DFT results

r²SCAN+rVV10, from the Fermi surface gives monoclinic La2SiBr2 (C2/m) a ⟨ωp⟩ of 2.00 eV.
r²SCAN, from the Fermi surface gives tetragonal BaPd2BiSb (P4/nmm) a ⟨ωp⟩ of 3.86 eV.